Ga4ScZr(010) surface [Imm2, #44], 13.1 Å film | DFT-HSE06 (remark: doubtful: it includes the strain energy of another functional's geometry) | surface energy σ: 1.65 J m-2
LuLaO2 [R-3m], (11-20) surface, 10.1 Å film | SevenNet-l3i5 (machine-learned potential) | surface energy σ: 0.95 J m-2
AuBa6Pt2(10-10) surface [P-31m, #162], 13.7 Å film | r2SCAN+rVV10+SOC (remark: doubtful: it includes the strain energy of another functional's geometry) | surface energy σ: 0.62 J m-2
SrRuGe3 [I4mm], (100) surface, 11.1 Å film | DFT-r2SCAN | surface energy σ: 0.94 J m-2
AuRu2Ti3(101) surface [P4/mmm, #123], 11.6 Å film | vdW-DF2 (remark: doubtful: it includes the strain energy of another functional's geometry) | surface energy σ: 1.72 J m-2
C5Ta3V2(100) surface [C2/m, #12], 13.3 Å film | PET-OMAD-S (machine-learned potential) | surface energy σ: 3.52 J m-2
Nb4RhTa3(110) surface [P4/mmm, #123], 9.2 Å film | HISS (remark: doubtful: it includes the strain energy of another functional's geometry) | surface energy σ: 2.60 J m-2
In3AsSb2 [Cmc21], (100) surface, 8.7 Å film | DFT-PBEsol | surface energy σ: 0.45 J m-2
Rh2Ti(001) surface [Pnma, #62], 15.6 Å film | DFT-PBEsol | surface energy σ: 2.44 J m-2
Ga3RhSr(100) surface [I4mm, #107], 8.7 Å film | r2SCAN+SOC (remark: doubtful: it includes the strain energy of another functional's geometry) | surface energy σ: 0.96 J m-2
Ca2Ge3Pd6(10-10) surface [P-62m, #189], 6.3 Å film | DFT-PBEsol | surface energy σ: 1.09 J m-2
NaBH3 [P-1], (100) surface, 14.3 Å film | DFT (LDA) (remark: doubtful: it includes the strain energy of another functional's geometry) | surface energy σ: 1.44 J m-2
CoTa8(110) surface [I4/mmm, #139], 20.3 Å film | optB88-vdW (remark: doubtful: it includes the strain energy of another functional's geometry) | surface energy σ: 2.74 J m-2
Ag3Sn4 [C2/m], (001) surface, 5.5 Å film | DFT-r2SCAN | surface energy σ: 0.55 J m-2
Ga2In2S5Se(100) surface [C2, #5], 18.6 Å film | PET-OMat-S (machine-learned potential) (remark: doubtful: the cells may differ in a second way, such as a distortion that only some of them made, so their differences needn't come from the stated change) | surface energy σ: -0.22 J m-2
AuCaSb(10-10) surface [P6_3mc, #186], 8.1 Å film | DFT-PBEsol | surface energy σ: 0.97 J m-2
Cu7Zn2(10-10) surface [P-62m, #189], 6.0 Å film | DFT-PBEsol | surface energy σ: 1.48 J m-2
Al4CuRh5(110) surface [P4/mmm, #123], 4.2 Å film | HISS (remark: doubtful: it includes the strain energy of another functional's geometry) | surface energy σ: 2.32 J m-2
TiTa8 [I4/mmm], (100) surface, 19.6 Å film | EAM (force field) | surface energy σ: 2.47 J m-2
CuY3Zn2(101) surface [P4/mmm, #123], 9.9 Å film | HISS (remark: doubtful: it includes the strain energy of another functional's geometry) | surface energy σ: 1.42 J m-2
CuO2Rb(100) surface [Cmcm, #63], 12.1 Å film | DFT (LDA) (remark: doubtful: it includes the strain energy of another functional's geometry) | surface energy σ: 0.32 J m-2
In2N3Sc(010) surface [Immm, #71], 9.3 Å film | PET-OMat-S (machine-learned potential) | surface energy σ: 0.74 J m-2
CuMoTi2(110) surface [Fm-3m, #225], 8.7 Å film | EAM (force field) | surface energy σ: 1.59 J m-2
As2Cu4Y(100) surface [P4_2/mnm, #136], 11.0 Å film | rMS-RPBEl (remark: doubtful: it includes the strain energy of another functional's geometry) | surface energy σ: 0.97 J m-2
NiTa8(100) surface [I4/mmm, #139], 9.5 Å film | DFT-HSE06 (remark: doubtful: it includes the strain energy of another functional's geometry) | surface energy σ: 2.98 J m-2
Au3CaZn3(0001) surface [P6_3/m, #176], 10.5 Å film | DFT (LDA) (remark: doubtful: it includes the strain energy of another functional's geometry) | surface energy σ: 1.30 J m-2
CaIrRhSn2(100) surface [P4/nmm, #129], 8.8 Å film | DFT-r2SCAN | surface energy σ: 1.06 J m-2
Ag2Cu7(11-20) surface [R-3, #148], 9.1 Å film | r2SCAN-L (remark: doubtful: it includes the strain energy of another functional's geometry) | surface energy σ: 1.23 J m-2
Ga2InSn(100) surface [P4/nmm, #129], 4.9 Å film | DFT-PBEsol | surface energy σ: 0.46 J m-2
Cu2S2SeSi(010) surface [Imm2, #44], 16.5 Å film | PET-MAD-S 1.6 (machine-learned potential) | surface energy σ: 0.34 J m-2
AlP(001) surface [P4_2/mnm, #136], 3.9 Å film | DFT-r2SCAN | surface energy σ: 0.84 J m-2
O6Pb2RuTa(11-20) surface [R-3, #148], 5.6 Å film | DFT-PBEsol | surface energy σ: 0.81 J m-2